Calculated properties

compound  symmetry  functional  density of states within about 0.2 eV of the Fermi energy [states/eV per atom]
ordered PdGe₀.₂₅Si₀.₇₅  R3  PBEsol  0.291